First-principles data

Calculations on PtSbSe (Pmn21) with HSEsol (remark: doubtful: it includes the strain energy of another functional's geometry) yield an energy relative to the P213 structure of 32.81 meV/atom.

Calculations on TaGe (P63/mmc) with WC (remark: doubtful: it includes the strain energy of another functional's geometry) yield an energy relative to the P213 structure of 172.3 meV/atom.

Calculations on NiGe (I4/mmm) with RPA@r2SCAN yield an energy relative to the P213 structure of -29.02 meV/atom.